UCl3F in C2/m was studied in r2SCAN+rVV10, where its maximum phonon wavenumber equals 482 cm⁻¹ and its highest LO phonon frequency at Γ equals 482 cm⁻¹.

stannite SnHgCu<sub>2</sub>S<sub>4</sub> was studied in r²SCAN, where its one-dimensional r.m.s. amplitude of vibration of copper atoms at 0 K equals 0.055 angstrom, its one-dimensional r.m.s. amplitude of vibration of mercury atoms at 0 K equals 0.044 angstrom, its one-dimensional r.m.s. amplitude of vibration of tin atoms at 0 K equals 0.039 angstrom and its one-dimensional r.m.s. amplitude of vibration of sulfur atoms at 0 K equals 0.052 angstrom.

Within r²SCAN, MgCaSe<sub>2</sub> in P4/mmm, No. 123 is found to have a one-dimensional r.m.s. amplitude of vibration of calcium atoms at 298 K of 0.091 angstrom, a one-dimensional r.m.s. amplitude of vibration of magnesium atoms at 298 K of 0.139 angstrom and a one-dimensional r.m.s. amplitude of vibration of selenium atoms at 298 K of 0.104 angstrom.

Within PBEsol with spin–orbit coupling, Hf2GaN in P63/mmc is found to have an electrical resistivity along the a axis at 300 K of 22 μΩ·cm and a c-axis resistivity at 300 K of 33 μΩ·cm.

Al<sub>12</sub>SrO<sub>19</sub> in P6<sub>3</sub>mc, No. 186 was studied in r²SCAN, where its ν of the strongest IR band equals 626 cm⁻¹, its intensity of the strongest IR band equals 3376 km/mol, its sum of IR intensities equals 24961 km/mol and its highest polar longitudinal optical phonon frequency equals 914 cm⁻¹.

Within r2SCAN+rVV10, ZnWO4 in C2/c is found to have a maximum phonon wavenumber of 933 cm⁻¹, a highest LO phonon frequency at Γ of 933 cm⁻¹, an arithmetic mean of the phonon frequencies of 385 cm⁻¹, a Debye temperature from the first moment of the phonon density of states of 738 K, a largest phonon band gap of 76 cm⁻¹ and a zero-point vibrational energy (ZPVE) of 71.5 meV per atom.

Sn<sub>3</sub>Mg<sub>2</sub>O<sub>8</sub> in C2/m, No. 12 was studied in r²SCAN, where its mean phonon frequency ⟨ω⟩ for Mg atoms equals 292 cm⁻¹, its mean phonon frequency ⟨ω⟩ for Sn atoms equals 213 cm⁻¹ and its mean phonon frequency ⟨ω⟩ for O atoms equals 458 cm⁻¹.

CB electrons in Ba<sub>2</sub>Ta<sub>6</sub>O<sub>21</sub>Te<sub>2</sub> in C2/m, No. 12 was studied in HSE06 with spin–orbit coupling, where its peak relaxation-time-normalized power factor at 300 K equals 16 ×10¹⁰ W/(m K² s), its peak relaxation-time-normalized power factor at 600 K equals 37 ×10¹⁰ W/(m K² s) and its peak relaxation-time-normalized power factor at 900 K equals 52 ×10¹⁰ W/(m K² s).

Sc<sub>3</sub>SiSe<sub>2</sub> in C2/c, No. 15 was studied in r²SCAN, where its median phonon energy weighted by contribution to the resistivity at 77 K equals 19 meV.

CB electrons in Hf<sub>2</sub>SrBaO<sub>6</sub> in I-42m, No. 121 was studied in r2SCAN with spin–orbit coupling, where its peak relaxation-time-normalized power factor at 300 K equals 7.4 ×10¹⁰ W/(m K² s), its peak relaxation-time-normalized power factor at 600 K equals 29 ×10¹⁰ W/(m K² s) and its peak relaxation-time-normalized power factor at 900 K equals 58 ×10¹⁰ W/(m K² s).

Within r²SCAN, Y<sub>2</sub>SiP<sub>4</sub>O<sub>15</sub> in P2<sub>1</sub>2<sub>1</sub>2, No. 18 (remark: signs depend on the cell's orientation) is found to have a second-order non-linear optical coefficient d14 of 0.20 pm/V.

Bi2MgHfO6 in P21/c was studied in r²SCAN, where its lattice vibrational free energy at 50 K equals 53 meV per atom, its lattice vibrational free energy at 100 K equals 50 meV per atom, its lattice vibrational free energy at 200 K equals 37 meV per atom, its lattice vibrational free energy at 298 K equals 16 meV per atom, its lattice vibrational free energy at 600 K equals -89 meV per atom and its lattice vibrational free energy at 1000 K equals -285 meV per atom.